Calculated properties

the gas-phase protolysis Ta(CH3)3ClI + HI → Ta(CH3)3I2 + HCl | ωB97X-D3(BJ) | r_Ta–I (new bond in product 1) 2.67 angstrom | MBO of the newly formed Ta–I bond in product 1 1.14 | Hirshfeld atomic charge of tantalum in product 1 0.61 e | length of the newly formed H–Cl bond in the second product 1.28 angstrom | BO_Mayer(H–Cl) of the new bond in product 2 0.99